{"compound": "HfVGe", "space_group": "I4/mmm, #139", "system": "non-spin-polarized", "method": "DFT (r2SCAN)", "density ρ [g/cm³]": 10.18, "electronic density of states at the Fermi level N(EF) [per eV per atom]": 0.463}
{"compound": "NiIn7V8O32", "space_group": "C2/m, #12", "method": "hybrid DFT (HSE06)", "density ρ [g/cm³]": 4.64, "energy relative to competing phases [meV/atom]": 29}